GGA-PBEsol predicts that Ge6Si5C (space group P3m1, No. 156) (biaxially strained by -2.4% in the (11-20) plane) has a volume of 19 Å³/atom.

GGA-PBEsol gives HfSi4C5 (space group P3m1) a volume of 11 Å³/atom.